| formula | space group | method | refractive index at 589 nm (along a) | refractive index at 589 nm (along b) | refractive index at 589 nm (along c) |
|---|---|---|---|---|---|
| EuAg₂SiSe₄ | No. 23 | r²SCAN+rVV10 shifted to the HSE06 gap | 2.96 | 3.06 | 2.73 |